Simulation summary

1. ScRbC₂O₆ (R3̄): r2SCAN+D3(BJ)-ATM theoretical band gap 4.00 eV
2. B₂NP (P3m1): WC lowest optical phonon at the zone centre (negative if imaginary) 265.4 cm⁻¹
3. CsYIn2Br6 (R3): PBEsol elastic constant C33 12.90 GPa, elastic constant C44 4.54 GPa, highest zone-centre vibration of the computed cell 179.0 cm⁻¹, Poisson's ratio (Hill average) 0.428, longitudinal speed of sound in a polycrystal 1.985 km/s, transverse speed of sound in a polycrystal 0.706 km/s
4. LaInTe (P4/nmm): r2SCAN+SOC (remark: doubtful: it includes the strain energy of another functional's geometry) energy of formation -1.16 eV/atom
5. Ag₅Sc (P4/mmm): WC density of states within about 0.2 eV of the Fermi level 0.425 states/eV per atom
6. Sn₂ZnY (P4/nmm), +1% biaxial strain in the (001) plane: PBEsol (remark: without LO-TO splitting) top optical phonon 180 cm-1
7. Ba2CaAl (P4/mmm), on the lattice of Sr2CaAl: PBEsol density of states within about 0.2 eV of the Fermi level 0.855 states/eV per atom, Drude plasma energy (mean over directions) 2.722 eV, Drude plasma energy (in the basal plane) 3.092 eV, Drude plasma energy (along c) 1.761 eV, resistivity times mean free path, ρλ (mean over directions) 30.59 10⁻¹⁶ Ω m², resistivity times mean free path, ρλ (in the basal plane) 23.92 10⁻¹⁶ Ω m²
8. Pd₂ZrO₆ (P3̄1m), -1% uniaxial strain along [1-100]: PBEsol lowest optical phonon at the zone centre (negative if imaginary) 194.8 cm⁻¹
9. LaLiS₂ (I4₁/amd), on the lattice of LiYS2: B1WC theoretical smallest direct gap 2.592 eV
10. Ce₂O₂Te (P3̄m1): r²SCAN net moment 0.40 μB/atom
11. B11 TiAg (P4/nmm): PBEsol (remark: without LO-TO splitting) top optical phonon 301 cm-1
12. AlGaPBi (Cc): PBEsol longitudinal speed of sound in a polycrystal 4.366 km/s, transverse speed of sound in a polycrystal 2.465 km/s, elastic Debye temperature 278.2 K